Simulation summary

| formula | symmetry | case | functional | ionization energy [eV] |
|---|---|---|---|---|
| tetragonal Pb3Sn2SeTe4 (100) surface | I4/mmm | 8.9 Å thick layer | HISS | 4.89 |